Task: estimate the AM05 result for Pd4InGa5 (Cm) (+4.5% shear strain between [010] and [100]).
Answer: computed band gap 0.00 eV

Task: estimate the PBEsol+SOC result for CoNi2Ga (No. 123).
Answer: density of states within about 0.2 eV of the Fermi level 1.085 states/eV per atom, largest spin moment on one atom 1.203 μB and largest orbital moment on one atom, in size 0.084 μB